GGA-PBEsol run on HfZnO₃ (space group R3̄) finished: lowest optical-branch frequency at the BZ center (negative for an imaginary mode) = 108.3 1/cm, mean high-frequency relative permittivity = 4.694, directionally averaged long-wavelength refractive index = 2.167, birefringence n∥ − n⊥ relative to the optic axis = -0.125
GGA-PBEsol run on Al₅AuMoNb (space group Pmm2) finished: lowest optical-branch frequency at the BZ center (negative for an imaginary mode) = 92.83 1/cm
SevenNet-l3i5 (machine-learned potential) run on Rh₆MnTa (space group P4/mmm) finished: lowest optical-branch frequency at the BZ center (negative for an imaginary mode) = 50.12 1/cm
GGA-PBEsol run on AlCu₃Ru (space group I4mm) finished: lowest optical-branch frequency at the BZ center (negative for an imaginary mode) = 148.4 1/cm